{"formula": "Pa₄SrO₁₀", "sg": "I4/mmm", "xc": "DFT-r2SCAN", "Fermi-level density of states g(EF) in the presence of SOC [per eV per atom]": 0.66}
{"formula": "UCuRbSe₄", "sg": "P2₁/m", "xc": "r2SCAN+rVV10", "Fermi-level density of states g(EF) in the presence of SOC [per eV per atom]": 0.21}
{"formula": "BiSnSc₄O", "sg": "Cmcm", "xc": "DFT-r2SCAN", "Fermi-level density of states g(EF) in the presence of SOC [per eV per atom]": 0.58}
{"formula": "ScCuTe₂", "sg": "P2/m", "xc": "r2SCAN+rVV10", "Fermi-level density of states g(EF) in the presence of SOC [per eV per atom]": 0.03}
{"formula": "Sn₄Gd₅", "sg": "Pnma", "xc": "DFT-r2SCAN", "Fermi-level density of states g(EF) in the presence of SOC [per eV per atom]": 0.36}
{"formula": "Sn₃Sc₁₀As₃", "sg": "P6̄2m", "xc": "DFT-r2SCAN", "Fermi-level density of states g(EF) in the presence of SOC [per eV per atom]": 0.63}
{"formula": "Pt₂HfY₂", "sg": "P4/mbm", "xc": "DFT-r2SCAN", "Fermi-level density of states g(EF) in the presence of SOC [per eV per atom]": 0.78, "cohesive energy Ec including the spin-orbit interaction [eV per atom]": 5.91}
{"formula": "Zn₁₆IrSc₂", "sg": "R3m", "xc": "DFT-r2SCAN", "Fermi-level density of states g(EF) in the presence of SOC [per eV per atom]": 0.39, "cohesive energy Ec including the spin-orbit interaction [eV per atom]": 2.24}
{"formula": "Sr₆Sb₂AsSe", "sg": "P2₁/c", "xc": "r2SCAN+rVV10", "Fermi-level density of states g(EF) in the presence of SOC [per eV per atom]": 0.21}
{"formula": "Sn₂Pt₃Rh", "sg": "Pmc2₁", "xc": "DFT-r2SCAN", "Fermi-level density of states g(EF) in the presence of SOC [per eV per atom]": 0.33}
{"formula": "Sn₂Pd₂Ca", "sg": "C2/m", "xc": "DFT-r2SCAN", "Fermi-level density of states g(EF) in the presence of SOC [per eV per atom]": 0.32}
{"formula": "SnCaSrN", "sg": "Cmcm", "xc": "DFT-r2SCAN", "Fermi-level density of states g(EF) in the presence of SOC [per eV per atom]": 0.16}